Computed values

Ba6ZrSe2S6 in Fm-3m | vdW-DF3-opt1 | enthalpy of mixing ΔH_mix from the Fm-3m end members Ba6ZrS8 and Ba6ZrSe8: 16.75 meV atom⁻¹